DFT results

DFT (PBE) predicts that BaMg2P2 (space group P-3m1) ((10-10) biaxial strain, ε = -1.2%) has a theoretical band gap of 1.06 eV.
DFT (PBEsol) predicts that InGa3Al2P6 (space group R3) (+1% uniaxial strain along [1-100]) has a theoretical band gap of 1.20 eV.
DFT (PBEsol) predicts that Sn3SiO8 (space group R-3) (+1% biaxial strain in the (0001) plane) has a theoretical band gap of 1.13 eV.
Measurements on ZnO (P63mc) find a band gap of 3.37 eV (wurtzite). HSEsol gives wurtzite ZnO (space group P63mc) a theoretical band gap of 2.30 eV.
GLLB-SC predicts that NbO5Ta (space group P2/m) ((001) biaxial strain, ε = +2.25%) has a theoretical band gap of 4.62 eV.
In the lab, unstrained TiRu (B2, Pm-3m) shows a band gap of 0 eV (a metal, no gap). r2SCAN meta-GGA gives B2 TiRu (space group Pm-3m) (+1.2% uniaxial strain along [110]) a theoretical band gap of 0.00 eV.
DFT (PBE) predicts that CuSn4 (space group I4/mmm) (with the lattice vectors of CuIn4) has a theoretical band gap of 0.00 eV.
r2SCAN meta-GGA predicts that indium(I) iodide (space group Cmcm) has a theoretical band gap of 1.53 eV.
HSE06@PBE gives MgZnAl4Te8 (space group F-43m) a theoretical band gap of 1.17 eV.
HSE03 predicts that InN2Sc (space group R-3m) ((0001) biaxial strain, ε = +0.8%) has a theoretical band gap of 2.96 eV.
When unstrained CoB (Pnma) is measured, the band gap is 0 eV (a metal, no gap). DFT (PBEsol) gives cobalt monoboride (space group Pnma) (-3.6% strain along [100], no Poisson relaxation) a theoretical band gap of 0.00 eV.
DFT (PBEsol) gives O3-NaCrO2 (space group R-3m) (on the lattice of NaMoO2) a theoretical band gap of 0.47 eV.
DFT (PBEsol) predicts that AsPt6Sb (space group I4mm) has a theoretical band gap of 0.00 eV.
GW (G₀W₀@PBEsol) predicts that Ga4TeSe2S (space group P3m1) has a theoretical band gap of 1.31 eV.
DFT (PBE) predicts that Mn2STe (space group R-3m) (remark: not the ground state) has a theoretical band gap of 0.00 eV.
optB86b-vdW gives perovskite-type CMn4 (space group Pm-3m) (remark: doubtful) a theoretical band gap of 0.00 eV.
RPBE gives Hf2ZrSnO8 (space group Pmm2) a theoretical band gap of 2.64 eV.
DFT (PBEsol) predicts that CsP2Sc2 (space group I4/mmm) has a theoretical band gap of 0.00 eV.
DFT (PBE) predicts that In2GaAlO6 (space group R3) (+1% biaxial strain in the (11-20) plane) has a theoretical band gap of 1.98 eV.
DFT (PBE) predicts that AlInSb2 (space group P3m1) ((0001) biaxial strain, ε = +1%) has a theoretical band gap of 0.40 eV.
DFT (PBEsol) predicts that Ru3MnO8 (space group C2/m) has a theoretical band gap of 0.00 eV.
In the lab, unstrained AlN (hexagonal) shows a band gap of 6.2 eV (300 K, direct). GW (G₀W₀@PBE) predicts that rock-salt aluminum nitride ((111) biaxial strain, ε = -0.8%) has a theoretical band gap of 6.23 eV.
HSE06+D3(BJ)-ATM predicts that Ca3SiSe (space group P3m1) has a theoretical band gap of 1.45 eV.
DFT (PBEsol) gives SSe2Sn4Te (space group Pm) (with the lattice vectors of Ge4SSe2Te) a theoretical band gap of 0.00 eV.